Task: estimate the r2SCAN meta-GGA result for trigonal Ba₂GeVS₆ (P3̄m1, No. 164) (remark: doubtful: it includes the strain energy of another functional's geometry).
Answer: formation energy -1.34 eV/atom

Task: estimate the DFT (PBE) result for orthorhombic Li₂InFeS₄ (F222, No. 22).
Answer: formation energy -0.70 eV/atom

Task: estimate the MACE-MPA-0 (machine-learned potential) result for orthorhombic Ba₃HfSn₂O₉ (Cmmm, No. 65).
Answer: formation energy -2.73 eV/atom

Q: What does LAK give for trigonal ZnSnS₃ (P3m1, No. 156) (P3m1 before relaxation) (remark: doubtful: it includes the strain energy of another functional's geometry)?
A: The formation energy is -0.62 eV/atom.

Q: What does DFT-LDA give for rhombohedral TlSbPF (R3m, No. 160) (remark: doubtful: it includes the strain energy of another functional's geometry)?
A: The formation energy is -0.74 eV/atom.

Task: estimate the DFT (PBE) result for Mn5GeSi2 (Amm2).
Answer: formation energy -0.24 eV/atom

Q: What does MACE-MPA-0 (machine-learned potential) give for monoclinic AsP₄TaO₁₀ (Pc, No. 7)?
A: The formation energy is -1.84 eV/atom.

Q: What does DFT (PBE) give for rhombohedral VNbCSi (R3m, No. 160)?
A: The formation energy is -0.43 eV/atom.

Q: What does MACE-MPA-0 (machine-learned potential) give for orthorhombic W₃Ge₂Si₄ (Fmm2, No. 42)?
A: The formation energy is -0.21 eV/atom.

Task: estimate the MACE-MPA-0 (machine-learned potential) result for hexagonal CaMg₄Sc (P6̄m2, No. 187).
Answer: formation energy -0.03 eV/atom

Task: estimate the DFT-LDA result for hexagonal iron monosilicide (P6₃/mmc, No. 194) (wurtzite input cell) (remark: doubtful).
Answer: formation energy 0.14 eV/atom
Experiment gives FeSi (P213) a formation enthalpy of -19 kcal/mol (298 K).

Q: What does r2SCAN+D3(BJ)-ATM give for Sc2AlInN4 (Cm)?
A: The formation energy is -1.38 eV/atom.

Q: What does r2SCAN meta-GGA give for In4AlAs3Sb2 (Cm) (remark: doubtful: it includes the strain energy of another functional's geometry)?
A: The formation energy is -0.34 eV/atom.

Task: estimate the PET-OMat-S (machine-learned potential) result for tetragonal CdSnSb₂ (I4̄2d, No. 122).
Answer: formation energy -0.03 eV/atom

Task: estimate the DFT (PBEsol) result for hexagonal Zr₂GeO₃ (P6̄m2, No. 187).
Answer: formation energy -2.13 eV/atom

Q: What does rev-vdW-DF2 give for trigonal Zr₂Mo₂Se₃Te₅ (P3m1, No. 156)?
A: The formation energy is -0.63 eV/atom.